amorphous InGaZnO4 (a-InGaZnO4), O atom (bonded to 1 In and 2 Ga; 3.74 Å from the defect) at interstitial H (charge +1; as a hydroxyl; nearest metals Zn at 2.2 Å, Zn at 2.4 Å, In at 2.5 Å, Ga at 2.7 Å and Ga at 2.8 Å) | HSE06 on r2SCAN geometries (remark: such values missed their lab check; a learned potential made the glass) | C_Q (e²qQ/h) of ¹⁷O: 4.61 MHz